Compound & Case & Method & Remark & Peak energy of the O K-edge absorption (5th of 5 peaks) [eV] \\
\hline
amorphous InGaZnO4 of low density (4.75 g/cm³) & O atom (neighbours Ga at 1.84 Å (which has 4 O), Zn at 1.94 Å (4 O), In at 2.14 Å (5 O)), defect-free, quenched sample 1, 1 eV broadening, energy scale calibrated to ZnO's measured peak & r²SCAN with a full core hole & such values missed their lab check; a learned potential made the glass & 546.2 \\
a-In–Ga–Zn–O with cation ratio In:Ga:Zn = 1:1:4 & O atom (of a hydroxyl; neighbours Ga at 1.94 Å (which has 5 O), Zn at 2.03 Å (4 O); H at 0.968 Å; 0.97 Å from the defect) at interstitial H (charge +1; as a hydroxyl; nearest metals Ga at 2.5 Å, Zn at 2.5 Å, Zn at 2.6 Å, Zn at 2.7 Å and In at 2.8 Å), 1 eV broadening applied, energy calibrant: measured ZnO peak & LAK with a full core hole on r²SCAN geometries & such values missed their lab check; a learned potential made the glass & 544.3 \\
amorphous form of In$_{2}$O$_{3}$ & O atom (of a hydroxyl; neighbours In at 2.20 Å (which has 5 O), In at 2.21 Å (5 O), In at 2.62 Å (6 O); H at 0.995 Å; 1.0 Å from the defect) at interstitial H (charge +1; as a hydroxyl; nearest metals In at 2.6 Å, In at 2.7 Å, In at 2.8 Å, In at 2.9 Å and In at 3.1 Å), 1 eV broadening applied, energy calibrant: measured ZnO peak & r²SCAN with half a core hole & such values missed their lab check; a learned potential made the glass & 545.1 \\
indium gallium oxide (amorphous, 1 In per 1 Ga) & O atom (neighbours Ga at 1.85 Å (which has 5 O), In at 2.02 Å (6 O), In at 2.22 Å (6 O)), quenched sample no. 2, free of defects, convolved with a 1 eV broadening function, energies calibrated on the observed peak of ZnO & r²SCAN with a full core hole & such values missed their lab check; a learned potential made the glass & 546.4 \\
amorphous In-Ga-Zn oxide (In:Ga:Zn = 5:1:3) & O atom (neighbours Zn at 1.90 Å (which has 5 O), In at 2.02 Å (5 O), In at 2.14 Å (6 O)), defect-free, quenched sample 4, 1 eV broadening, energy scale calibrated to ZnO's measured peak & r²SCAN with half a core hole & such values missed their lab check; a learned potential made the glass & 545.0 \\
a-In–Ga–Zn–O with cation ratio In:Ga:Zn = 1:3:6 & O atom (neighbours Zn at 1.97 Å (which has 4 O), Zn at 2.08 Å (4 O), In at 2.11 Å (5 O)), quenched sample no. 3, free of defects, convolved with a 1 eV broadening function, energies calibrated on the observed peak of ZnO & r²SCAN with half a core hole & such values missed their lab check; a learned potential made the glass & 542.1 \\
a-In–Ga–Zn–O with cation ratio In:Ga:Zn = 4:2:3 & O atom (neighbours Zn at 2.02 Å (which has 4 O), In at 2.04 Å (5 O), Zn at 2.11 Å (5 O), In at 2.12 Å (6 O)), quenched sample no. 1, free of defects, convolved with a 1 eV broadening function, energies calibrated on the observed peak of ZnO & LAK with a full core hole on r²SCAN geometries & such values missed their lab check; a learned potential made the glass & 546.4 \\